Calculated properties

When the ligand transfer F* + SiCl(CH3)3 → Cl* + SiF(CH3)3, which hands Cl to a top Si atom (originally bonded to 3 O and 1 F) on amorphous SiO2 with 4.1 F per nm² (1.45 nm² cell) is calculated with r2SCAN+rVV10 (remark: this method missed its lab check on barriers; one patch of a glass that a learned potential made; the surface is metastable, as it has a lower form), the intrinsic activation energy (relative to the adsorbed reactant) is 1.76 eV, the transition-state energy relative to the separated reactants is 1.35 eV, the reverse barrier from the adsorbed products is 1.39 eV and the overall activation energy with desorption included, taken as the largest climb from any state to a later one is 1.76 eV.